Within DFT-HSE06, hexagonal RuGa2Al6 (#189) is found to have an enthalpy of formation of -0.27 eV atom⁻¹.

Within MS2, W2Ru3Ir3 (P-6m2) is found to have an enthalpy of formation of -0.30 eV atom⁻¹.

tetragonal CaTiPt2Al (#119) was studied in r²SCAN+SOC (remark: doubtful: it includes the strain energy of another functional's geometry), where its enthalpy of formation equals -1.01 eV atom⁻¹.

Within SevenNet-l3i5 (machine-learned potential), cubic NbRuCuAl (#216) is found to have an enthalpy of formation of -0.38 eV atom⁻¹.

Within optB86b-vdW, tetragonal Zr3Cu (#123) is found to have an enthalpy of formation of -0.10 eV atom⁻¹.

Within DFT-HSE06, tetragonal TiIrRhIn (#119) is found to have an enthalpy of formation of -0.85 eV atom⁻¹.

tetragonal Ag5InSb (#123) was studied in PET-OMat-S (machine-learned potential), where its enthalpy of formation equals 0.03 eV atom⁻¹.

trigonal TaNb3C2As2 (#156) was studied in DFT (LDA) (remark: doubtful: it includes the strain energy of another functional's geometry), where its enthalpy of formation equals -0.73 eV atom⁻¹.

Within DFT-PBEsol, Cs3AuBr2 (I4/mmm) is found to have an enthalpy of formation of -1.31 eV atom⁻¹.

triclinic In5GaAs3PSb2 (#1) was studied in DFT (LDA), where its enthalpy of formation equals -0.16 eV atom⁻¹.

Ta2Mo3W (Cmmm) was studied in r²SCAN-L, where its enthalpy of formation equals -0.16 eV atom⁻¹.

Within rSCAN, tetragonal In2AlGaTe4 (#121) (remark: doubtful: it includes the strain energy of another functional's geometry) is found to have an enthalpy of formation of -0.41 eV atom⁻¹.

Within rev-vdW-DF2, monoclinic RbK2NaCl4 (#10) is found to have an enthalpy of formation of -2.08 eV atom⁻¹.

orthorhombic VWIrAu (#47) was studied in DFT (LDA), where its enthalpy of formation equals -0.06 eV atom⁻¹.

Within r²SCAN+D3(BJ), BaHfP2O8 (P-3m1) is found to have an enthalpy of formation of -3.12 eV atom⁻¹.

Within r²SCAN+D3(BJ), monoclinic AuSbS2 (#6) is found to have an enthalpy of formation of -0.08 eV atom⁻¹.